[r2SCAN+rVV10] α-Sb2Te3: energy of the cheapest swap of two unlike atoms = 0.99 eV
[HSE06] Ag2CdSiSeS3 [Pc, #7], elements: metals: energy of the cheapest swap of two unlike atoms = 0.22 eV